LDA run on Ag5Mg4Zr (P4/mmm), (110) facet, 9.0 Å thin film (remark: doubtful) finished: N(E) within ~0.2 eV of E_F = 0.612 states/eV per atom
r2SCAN+SOC run on Ag2BaIn2 (P4/nmm), (100) facet, 9.5 Å thin film (remark: doubtful: the cells may differ in a second way, such as a distortion that only some of them made, so their differences needn't come from the stated change) finished: E_vac − E_F = 3.48 eV
r²SCAN run on CoCuO3 (R-3), Rh(Co) center, site fraction 1/8 (remark: doubtful: the cells may be in different spin or electronic states, so their differences needn't come from the stated change) finished: total spin magnetic moment of the cell = 15.96 μ_B
HSE06 run on Al2Fe3 (Fdd2), (100) facet, 4.3 Å thin film (remark: doubtful: it includes the strain energy of another functional's geometry) finished: E_surf = 1.56 J/m²
r²SCAN run on Ba3FeO9Sn2 (P-3m1), Y(Ba) center (site 2 of 2), site fraction 1/9 finished: unit-cell parameter a = 5.741 Å, lattice parameter c = 7.070 Å, atomic volume change ΔΩ/Ω_0 = 0.197 %
r²SCAN run on stannite-type Cu2HgSiTe4, Pd(Si) center, site fraction 1/4 finished: substitution energy = 0.49 eV
r²SCAN run on Ga2P4Sr3 (C2/c) finished: average volume per atom = 25.0 Å³ per atom
r²SCAN run on Pd3Se (Cmcm), (100) surface, 11.5 Å film finished: E_surf = 1.36 J/m²
r²SCAN run on Ag4As3K4PRb4 (Cm) finished: mixing enthalpy with respect to P21/m RbKAgP and P21/m RbKAgAs = 0.553 meV atom⁻¹
MVS run on L12 NbRu3 (Pm-3m) finished: N(E) within ~0.4 eV of E_F = 1.069 states/eV per atom
r²SCAN run on Al3GaY2Zn4 (P-4m2), Sn(Ga) center, site fraction 1/4 finished: unit-cell parameter a = 4.117 Å, lattice parameter c = 10.86 Å, average distance from the impurity site to the 4 nearest atoms = 2.673 Å, atomic volume change ΔΩ/Ω_0 = 1.208 %
r²SCAN run on TiAg2Al9 (P4/mmm) finished: unit-cell parameter a = 3.963 Å, lattice parameter c = 12.37 Å
PBEsol run on Au4GaHf (Cmmm), (100) facet, 9.8 Å thin film finished: E_surf = 1.13 J/m²
PBEsol run on V5CrPd2 (P-4m2) finished: formation energy from the elements = -0.10 eV atom⁻¹
PBEsol run on Sc2AlInN4 (Pm) finished: static k value = 12.2
r²SCAN run on In2GaBSb4 (Pmm2), Cd substituting for In, 1 in 8 finished: unit-cell parameter a = 4.241 Å, lattice constant b = 8.580 Å, lattice parameter c = 6.309 Å, average distance from the impurity site to the 4 nearest atoms = 2.763 Å, atomic volume change ΔΩ/Ω_0 = -0.571 %
SevenNet-0 (machine-learned potential) run on Au8PdZn6 (R-3) finished: elastic modulus C44 = 9.22 GPa, Poisson's ratio (Hill) = 0.432, longitudinal sound velocity v_l (polycrystalline) = 2.901 km s⁻¹, transverse sound velocity v_t of the polycrystalline aggregate = 1.003 km s⁻¹, Debye characteristic temperature from elastic data = 130.2 K
r2SCAN+D3(BJ)-ATM+SOC run on La3Bi2Te (Immm), (100) surface, 9.2 Å film (remark: doubtful: it includes the strain energy of another functional's geometry) finished: E_surf = 1.01 J/m²
BLYP run on Bi2PdY (P4/nmm), (100) facet, 6.9 Å thin film (remark: doubtful) finished: N(E) within ~0.2 eV of E_F = 0.694 states/eV per atom
HSE12 run on silver antimony sulfide (P2/c), (010) facet, 11.4 Å thin film finished: EA = 3.41 eV
HSE06 run on SrAuAl6 (P4/mmm) finished: calculated VBM–CBM gap = 0.00 eV
PET-OMat-S (machine-learned potential) run on Al2MnPd (P4/mmm), (110) facet, 4.0 Å thin film finished: E_surf = 1.46 J/m²
LDA run on Au2V3 (I4/mmm), (110) facet, 8.6 Å thin film (remark: doubtful: it includes the strain energy of another functional's geometry) finished: E_surf = 2.30 J/m²
PBEsol run on AlAs4GaIn2 (P-4m2), neutral Vac(Ga) center, 32-atom supercell finished: calculated largest spacing between adjacent energy levels near the Fermi level = 0.247 eV, calculated energy gap between occupied and unoccupied states = 0.000 eV
r2SCAN+SOC run on AuMoV2 (P4/nmm) finished: N(E) within ~0.2 eV of E_F = 0.738 states/eV per atom
HSE06+D3(BJ) run on Cl4KOOs (C2/m), two-dimensional structure, 2 monolayers (remark: doubtful) finished: spin polarization near E_F = -64.17 %, largest on-site spin moment = 0.224 μ_B
optB86b-vdW run on HfTe3 (P21/m) finished: N(E) within ~0.4 eV of E_F = 0.358 states/eV per atom
PBEsol run on Al7Ca3Mg2 (C2/m), Ga(Al) center (6-fold site), site fraction 1/21 finished: unit-cell parameter a = 9.789 Å, lattice constant b = 5.651 Å, lattice parameter c = 9.695 Å, average distance from the impurity site to the 6 nearest atoms = 2.764 Å, atomic volume change ΔΩ/Ω_0 = -0.206 %
N12-SX run on Al6Fe (Cmcm), Ni(Fe) center, site fraction 1/4 finished: N(E) within ~0.4 eV of E_F = 0.284 states/eV per atom
r2SCAN+D3(BJ) run on GaRhZn2 (P63/mmc), (0001) facet, 7.9 Å thin film finished: E_surf = 1.42 J/m²
PBEsol+D3 run on Lu4SiCCl4 (P2/m) finished: formation energy from the elements = -1.72 eV atom⁻¹
WC run on Al2CaMg2Tl4 (C2/m) finished: N(E) within ~0.4 eV of E_F = 0.402 states/eV per atom